{"compound": "low-cristobalite SiO2(101) carrying 4.9 Si-H moieties per nm²", "system": "reaction Si-H* + Hf(NEtMe)4 → Si-Hf(NEtMe)3* + HNEtMe (Hf(NEtMe)4 = tetrakis(ethylmethylamido)hafnium), 1.63 nm² periodic slab model", "method": "r²SCAN+rVV10", "remark": "not checked against measurements", "reaction energy (from the separated reactants to the adsorbed products) [eV]": 0.17, "reaction energy (from the separated reactants to the separated products) [eV]": 0.52, "desorption energy of the gaseous product [eV]": 0.34}
{"compound": "NH2/NH-terminated amorphous Si3N4 (4.3 NH2/nm², 4.3 NH/nm²)", "system": "reaction [C4H10O3Si]H* + MoCl5 → [C4H10O3Si]MoCl4* + HCl at a full inhibitor layer of butyltrihydroxysilane (bound by Si(nBu)(OH)3 + NH2* → SiC4H11O3* + NH3; 3.4 per nm²), 1.16 nm² surface unit cell, gas-phase pressure of 10 Pa", "method": "transition-state theory on r²SCAN+rVV10", "remark": "not checked against measurements; from a constrained structure, not a true saddle; its edge-sharing tetrahedra may be unusually reactive; its electronic state is in doubt; one patch of a glass that a learned potential made; the slab has a lower form; with estimated vibrations", "log10 of the net rate per site in s⁻¹, ignoring competing reactions (250 °C)": -4.8, "log10 of the net rate per site in s⁻¹, ignoring competing reactions (400 °C)": -4.2, "log10 of the net rate per site in s⁻¹, ignoring competing reactions (550 °C)": -3.8}
{"compound": "bare Ru(0001)", "system": "reaction C4H11OSi* + H2 → SiMe3(OMe) + H* at a full inhibitor layer of methoxytrimethylsilane (bound by SiMe3(OMe) → SiC4H11O* + ½ H2; 2.5 per nm²), 1.57 nm² cell", "method": "rev-vdW-DF2//r²SCAN+rVV10", "remark": "r2SCAN+rVV10 missed its lab check on layers' densities and losses; a barrierless path may exist; a higher saddle may lie on the way; some of the layer's molecules broke further as it was packed", "transition-state energy (relative to the separated reactants) [eV]": 0.23, "largest barrier from a minimum on the path itself [eV]": 1.07}
{"compound": "bare (110) face of tungsten", "system": "Hf(NO3)4 adsorbed on a full inhibitor layer of aniline (bound by aniline → C6H6N* + ½ H2; 2.7 per nm²), 1.48 nm² periodic slab model", "method": "r²SCAN+rVV10", "remark": "not checked against measurements; the adsorbed precursor is ionized, so this holds only at about one per cell", "molecular adsorption energy (negative if bound) [eV]": -1.22}
{"compound": "amorphous HfO2 with 6.7 OH/nm²", "system": "reaction O-H* + HfCpCl3 → O-HfCl3* + CpH (HfCpCl3 = trichloro(cyclopentadienyl)hafnium) at a full inhibitor layer of acetic acid (bound by AcOH + OH* → C2H3O2* + H2O; 6.7 per nm²), less one molecule per cell,, 1.19 nm² surface unit cell, gas-phase pressure of 10 Pa", "method": "transition-state theory on optB88-vdW//r²SCAN+rVV10", "remark": "not checked against measurements; a surface atom is drawn up, over an unknown barrier; one patch of a glass that a learned potential made; with estimated vibrations", "log10 of the rate constant of desorption of the gaseous product in s⁻¹ (250 °C)": 13.0}
{"compound": "TiN(111) covered by a complete O layer continuing the N sublattice, with H on one third of the O atoms", "system": "H2 adsorbed on a full inhibitor layer of trimethoxy(propyl)silane (bound by Si(nPr)(OMe)3 + H* → SiC5H13O2* + CH4O; 1.8 per nm²), 1.62 nm² surface unit cell, gas-phase pressure of 10 Pa", "method": "transition-state theory on optB88-vdW//r²SCAN+rVV10", "remark": "r2SCAN+rVV10 missed its lab check on layers' densities and losses", "log10 of the equilibrium fractional coverage by the intact molecule, ignoring reactions (250 °C)": -7.2}
{"compound": "bare Cu(111)", "system": "(cyclopentadienyl)tris(dimethylamido)hafnium adsorbed on a full inhibitor layer of butanoic acid (bound by nPrCOOH → C4H7O2* + ½ H2; 6.1 per nm²), less one molecule per cell,, 1.48 nm² cell", "method": "r²SCAN+rVV10", "remark": "not checked against measurements", "molecular adsorption energy (negative if bound) [eV]": -0.61}